Simulation summary

## cubic Pd [Fm-3m], C_i diffusion, at the highest-energy saddle point for 3D diffusion, C coordinated by 4 Pd
DFT (r2SCAN) results
remark: run without spin, though r2SCAN would give the crystal moments
QTAIM atomic charge q(C): -0.26 e
volume of the C atom's Bader basin: 7.2 Å³

## Cu interstitial in a-TiO2, charge +1, Fermi level at the gap centre, ⟨lowest-energy site⟩ averaged over the simulation cells
HSE06 on r2SCAN geometries results
remark: not checked against measurements; a learned potential made the glass
insertion energy relative to an isolated Cu atom: -3.66 eV

## H interstitial in an amorphous In-Ga mixed oxide (In:Ga = 2:1 by moles of metal), electron chemical potential at the CBM, ½H2 as the reservoir
DD-PBE0 results
remark: a learned potential made the glass; not checked against measurements; some of its traps are shallow in r2SCAN, and may ionise in a larger cell
standard deviation of the formation energy over sites, charge state -1: 0.41 eV

## a-InGaZnO4 (low density, 4.75 g/cc), Zn atom (bonded to 5 O; to 4 O without the defect; 3.89 Å from the defect) at interstitial H (charge -1; as H on metal; nearest metals Ga at 1.6 Å, Zn at 2.4 Å, Ga at 3.3 Å, Zn at 3.4 Å and Zn at 3.5 Å)
DFT (r2SCAN) results
remark: such values missed their lab check; a learned potential made the glass; usually not the lowest form at this charge
⁶⁷Zn C_Q: 25.1 MHz
η_Q: 0.46